Simulation summary

aqueous [WF2(OH)2(H2O)2], distorted octahedral, triplet / ωB97M-V/SMD//B3LYP-D4 with no outer waters / smallest WBI between W and a bonded F atom: 0.55 / highest tungsten–fluorine Wiberg bond order: 0.56 / lowest Wiberg index between tungsten and a hydroxo ligand: 0.80 / max Wiberg BO for W–hydroxo bonds: 0.87 / lowest W–OH2 Wiberg bond index: 0.27 / max Wiberg BO for W–aqua bonds: 0.33